Computed values

When AgCo3(HPO4)2(PO4) (C2/c) is calculated with r2SCAN+U, the electrons per atom (filled shells, P 3p) is 1.1, the band centre from the valence band top (filled shells, P 3p) is -6.21 eV, the electrons per atom (filled shells, O 2p) is 5.1 and the band centre from the valence band top (filled shells, O 2p) is -4.05 eV.
When Sn2OBrF (Cmme) is calculated with DFT (r2SCAN), the electrons per atom (filled shells, Br 4p) is 5.4, the band centre from the valence band top (filled shells, Br 4p) is -2.23 eV, the electrons per atom (filled shells, F 2p) is 5.6 and the band centre from the valence band top (filled shells, F 2p) is -5.07 eV.
When RbBiGe2Cl8 (P-1) is calculated with r2SCAN+rVV10, the electrons per atom (filled shells, Rb 4p) is 6.0, the band centre from the valence band top (filled shells, Rb 4p) is -9.38 eV, the electrons per atom (filled shells, Bi 6s) is 2.0, the band centre from the valence band top (filled shells, Bi 6s) is -9.58 eV, the electrons per atom (filled shells, Bi 6p) is 1.8 and the electrons per atom (filled shells, Ge 4s) is 1.9.
When barium silver arsenide (Ba6Ag2As) (P2_1/c) is calculated with DFT (r2SCAN), the electrons per atom (filled shells, Ba 5p) is 6.0, the band centre from the Fermi level (filled shells, Ba 5p) is -14.58 eV, the electrons per atom (filled shells, Ag 4d) is 9.9, the band centre from the Fermi level (filled shells, Ag 4d) is -4.80 eV, the electrons per atom (filled shells, As 4s) is 1.9 and the band centre from the Fermi level (filled shells, As 4s) is -9.85 eV.
We ran DFT (r2SCAN) on Na2PtS2 (Cmc21) and found that its electrons per atom (filled shells, Pt 5d) is 8.7, its band centre from the valence band top (filled shells, Pt 5d) is -2.82 eV, its electrons per atom (filled shells, S 3p) is 4.9 and its band centre from the valence band top (filled shells, S 3p) is -3.11 eV.
We ran r2SCAN+rVV10 on Na3PaI6Br2 (C2/m) and found that its electrons per atom (filled shells, Pa 6d) is 2.8, its electrons per atom (filled shells, Pa 5f) is 1.7, its band centre from the valence band top (filled shells, Pa 5f) is -1.05 eV, its electrons per atom (filled shells, I 5p) is 5.2, its band centre from the valence band top (filled shells, I 5p) is -1.48 eV and its electrons per atom (filled shells, Br 4p) is 5.8.
When BaPtAl3 intermetallic (I4mm) is calculated with DFT (r2SCAN), the electrons per atom (filled shells, Ba 5p) is 5.9, the band centre from the Fermi level (filled shells, Ba 5p) is -13.06 eV, the electrons per atom (filled shells, Pt 5d) is 9.1, the band centre from the Fermi level (filled shells, Pt 5d) is -3.52 eV, the electrons per atom (filled shells, Al 3p) is 2.3 and the band centre from the Fermi level (filled shells, Al 3p) is -2.73 eV.
We ran DFT (r2SCAN) on strontium yttrium rhodium antimonide (Sr2YRh4Sb3) (P-4m2) and found that its electrons per atom (filled shells, Y 4d) is 2.2, its band centre from the Fermi level (filled shells, Y 4d) is -2.63 eV, its electrons per atom (filled shells, Rh 4d) is 8.6, its band centre from the Fermi level (filled shells, Rh 4d) is -2.45 eV, its electrons per atom (filled shells, Sb 5s) is 1.6 and its band centre from the Fermi level (filled shells, Sb 5s) is -10.18 eV.
We ran DFT (r2SCAN) on Y2Ga9Sn intermetallic (P4/mmm) and found that its electrons per atom (filled shells, Y 4d) is 2.4, its band centre from the Fermi level (filled shells, Y 4d) is -2.73 eV, its electrons per atom (filled shells, Ga 4s) is 1.2, its band centre from the Fermi level (filled shells, Ga 4s) is -5.70 eV, its electrons per atom (filled shells, Ga 4p) is 1.9 and its band centre from the Fermi level (filled shells, Ga 4p) is -3.55 eV.
We ran DFT (r2SCAN) on Sc4Pd2Ag intermetallic (R-3m) and found that its electrons per atom (filled shells, Sc 3d) is 1.8, its band centre from the Fermi level (filled shells, Sc 3d) is -1.83 eV, its electrons per atom (filled shells, Pd 4d) is 9.3, its band centre from the Fermi level (filled shells, Pd 4d) is -3.78 eV, its electrons per atom (filled shells, Ag 4d) is 9.7 and its band centre from the Fermi level (filled shells, Ag 4d) is -5.62 eV.
When strontium cerium indium bromide (SrCeInBr6) (P-31c) is calculated with r2SCAN+U, the electrons per atom (filled shells, Ce 5d) is 1.6, the electrons per atom (filled shells, Ce 4f) is 1.2, the band centre from the valence band top (filled shells, Ce 4f) is -0.13 eV, the electrons per atom (filled shells, In 5s) is 2.0, the band centre from the valence band top (filled shells, In 5s) is -2.38 eV and the electrons per atom (filled shells, In 5p) is 0.7.
We ran DFT (r2SCAN) on Ti2TaBi (P4/mmm) and found that its electrons per atom (filled shells, Bi 6p) is 3.6 and its band centre from the Fermi level (filled shells, Bi 6p) is -3.91 eV.
When FeNi2Zn (Cmmm) is calculated with DFT (r2SCAN), the electrons per atom (filled shells, Fe 3d) is 6.6, the band centre from the Fermi level (filled shells, Fe 3d) is -3.47 eV, the electrons per atom (filled shells, Ni 3d) is 8.9, the band centre from the Fermi level (filled shells, Ni 3d) is -2.28 eV, the electrons per atom (filled shells, Zn 3d) is 10 and the band centre from the Fermi level (filled shells, Zn 3d) is -7.50 eV.
When potassium lithium platinum bromide (KLiPtBr6) (P312) is calculated with r2SCAN+rVV10, the electrons per atom (filled shells, K 3p) is 6.0, the band centre from the valence band top (filled shells, K 3p) is -12.23 eV, the electrons per atom (filled shells, Pt 5d) is 8.2, the band centre from the valence band top (filled shells, Pt 5d) is -3.38 eV, the electrons per atom (filled shells, Br 4p) is 5.4 and the band centre from the valence band top (filled shells, Br 4p) is -1.56 eV.
When cesium manganese bromide (Cs3Mn2Br8) (R-3m) is calculated with r2SCAN+U+rVV10, the electrons per atom (filled shells, Cs 5p) is 6.0, the band centre from the Fermi level (filled shells, Cs 5p) is -6.98 eV, the electrons per atom (filled shells, Mn 3d) is 5.2, the band centre from the Fermi level (filled shells, Mn 3d) is -3.18 eV, the electrons per atom (filled shells, Br 4p) is 5.6 and the band centre from the Fermi level (filled shells, Br 4p) is -1.63 eV.
When Ti4C2PS (P-6m2) is calculated with DFT (r2SCAN), the electrons per atom (filled shells, Ti 3d) is 2.8, the band centre from the Fermi level (filled shells, Ti 3d) is -2.83 eV, the electrons per atom (filled shells, C 2p) is 3.4, the band centre from the Fermi level (filled shells, C 2p) is -3.34 eV, the electrons per atom (filled shells, P 3p) is 3.8 and the band centre from the Fermi level (filled shells, P 3p) is -3.24 eV.